DFT results

Formula & Case & Method & Remark & Average length of the stretching bonds [Å] \\
\hline
SiO2(101) (α-cristobalite, 4.9 single silanols/nm²) & band of the O-H stretch of OH bonded to Ru (one mode per cell) at the reacting site after the step O-Ru(C5H5)* + H2O → O-Ru(OH)* + CpH (earlier: RuCp2 binds at O-H and loses Cp as CpH), 1.6 nm² cell & PBEsol & the product may have lower forms & 0.977 \\